Simulation summary

Crystal  Space group  System  Method  Remark  Result
SrCaS2  R-3m  -  PBEsol  -  directionally averaged hole effective mass (harmonic mean) 0.486 m₀; shear modulus (VRH average) 37.61 GPa; VRH Young's modulus 92.54 GPa; elastic stiffness constant C11 103.9 GPa; elastic stiffness constant C12 29.71 GPa
tetragonal Sc4HfCd  P4/mmm  -  PBEsol  -  elastic stiffness constant C33 95.37 GPa; elastic stiffness constant C44 55.16 GPa; direction-averaged Drude plasma frequency 3.089 eV; ab-plane unscreened plasma frequency 3.484 eV; Drude plasma energy ħω_p along the c axis 2.087 eV; direction-averaged resistivity scaling figure of merit (ρ0λ) 12.95 10⁻¹⁶ Ω m²
monoclinic Hg5S4Se  Cm  -  r2SCAN  without LO-TO splitting  highest phonon wavenumber at q = 0 (without LO–TO splitting) 278 cm^-1
tetragonal KGaGeS4  I-4  lattice parameters set to KGaSnS4 values  PBEsol  -  lowest Γ-point phonon frequency excluding acoustic modes (imaginary reported as negative) 69.62 cm^-1; mean electronic dielectric constant ε∞ 4.804; directionally averaged long-wavelength refractive index 2.192; birefringence n∥ − n⊥ relative to the optic axis -0.031
HfWNb2C4  Pmmm  -  optB88-vdW  -  density of states N(E) averaged over approximately EF ± 0.2 eV 0.344 states/eV per atom
orthorhombic InGa2P3  C222  -  PET-MAD-S 1.6+D3(BJ) (machine-learned potential)  -  mean atomic volume 21.6 A^3/atom
rhombohedral Sc2SbAsO6  R3m  -  r²SCAN-L  -  calculated Eg 3.74 eV
Pd2Au2Al  I4/mmm  -  HSE06  doubtful: it includes the strain energy of another functional's geometry  ΔHf -0.61 eV/atom
monoclinic MgZnSn2Se3Te  Cm  -  PBEsol  -  mass density 5.404 g/cc; mean NN distance 2.616 Å; lattice parameter a 14.83 Å; b-axis length 4.128 Å; c-axis lattice parameter 7.119 Å; lattice angle β of the conventional cell 102.8 °
tetragonal Ag2CdGeTe4  I-42m  -  SCAN+rVV10  -  ΔHf -0.13 eV/atom
SnGe4C  I-4m2  at 3 GPa  LDA  -  density of states N(E) averaged over approximately EF ± 0.2 eV 0.151 states/eV per atom
monoclinic Na2AcYTe4  P2/m  -  r2SCAN  -  mean atomic volume 34.5 A^3/atom